DFT (PBEsol) gives LiTiIrSn (F$\bar{4}$3m, no. 216) a volume of 15.2 Å³/atom.